{"formula": "wurtzite GaN", "case": "Fe–P complex (Fe_Ga–P_N), charge +1, spin 2, about C3v symmetry, nucleus: Ga with 4 N at 1.94 to 1.96 Å, 3.24 Å from the atom with the most spin, mean of 6 alike", "xc": "PBEsol on HSE06 geometries", "remark": "may be spin-contaminated", "quadrupole coupling eQVzz/h of ⁶⁹Ga [MHz]": -5.84, "net spin on the atom (in its Voronoi cell) [electrons]": 0.015}
{"formula": "InGaZnO4", "sg": "P2/m, #10", "case": "Li–Mg complex (Li_Zn–Mg_Zn), Ga and Zn ordered in rows, charge 0, spin 1/2, about C1 symmetry, nucleus: Ga with 4 O at 1.84 to 1.88 Å, 2.65 Å from the atom with the most spin", "xc": "PBEsol on HSE06 geometries", "quadrupole coupling eQVzz/h of ⁶⁹Ga [MHz]": 10.9, "net spin on the atom (in its Voronoi cell) [electrons]": -0.002}
{"formula": "β-Ga2O3", "sg": "C2/m", "case": "Hf on Ga's site next to interstitial O, charge 0, spin 1/2, on the Ga site with 6 O at a mean 2.00 Å, about C1 symmetry, nucleus: Ga with 4 O at 1.83 to 1.89 Å, 2.37 Å from the atom with the most spin", "xc": "HSE06", "remark": "this charge is never the stable one", "quadrupole coupling eQVzz/h of ⁶⁹Ga [MHz]": 26.9, "field-gradient asymmetry η": 0.30, "net spin on the atom (in its Voronoi cell) [electrons]": -0.006, "net s spin on the atom (in its PAW sphere) [electrons]": -0.002, "net p spin on the atom (in its PAW sphere) [electrons]": -0.004}
{"formula": "4H-SiC", "case": "Cl–Ga complex (Cl_C–Ga_Si), 4H polytype, charge -1, spin 1/2, on the hexagonal site of C and the hexagonal site of Si, about C1 symmetry, nucleus: Ga with 3 C at 1.93 to 1.94 Å and 1 Cl at 2.32 Å, part of the defect, 3.83 Å from the atom with the most spin", "xc": "r2SCAN on HSE06 geometries", "quadrupole coupling eQVzz/h of ⁶⁹Ga [MHz]": 94.5, "net spin on the atom (in its Voronoi cell) [electrons]": 0.000}
{"formula": "ordered Hf0.5Zr0.5O2", "sg": "Pc, #7", "case": "Ga–H complex (Ga_Hf–H_i), polar orthorhombic phase, Hf and Zr in alternate (001) planes, charge -1, spin 1/2, about C1 symmetry, nucleus: Ga with 3 O at 1.87 to 1.99 Å and 1 H at 1.90 Å, part of the defect and with the most spin", "xc": "HSE06", "remark": "this charge is never the stable one", "quadrupole coupling eQVzz/h of ⁶⁹Ga [MHz]": 31.9, "field-gradient asymmetry η": 0.17, "net spin on the atom (in its Voronoi cell) [electrons]": 0.315, "net s spin on the atom (in its PAW sphere) [electrons]": 0.235, "net p spin on the atom (in its PAW sphere) [electrons]": 0.125, "net d spin on the atom (in its PAW sphere) [electrons]": 0.011}